RPBE//rev-vdW-DF2 gives the reaction Ru(C6H6)(chd)* + O* → Ru(cyclo[CH2CHCHCHCHCH])(C6H6)* + OH* on Ru(0001) (chd: 1,3-cyclohexadiene) an E_act vs. separately adsorbed reactants of 1.76 eV.